Calculated properties

PBEsol gives rhombohedral aluminum gallium oxide Al3GaO6 (R32, #155) (39% unlike-species pairs, R32 ordering) (remark: doubtful: it includes the strain energy of another functional's geometry) a relative energy E_rel (reference: R3 ordering) of 7.906 meV/atom.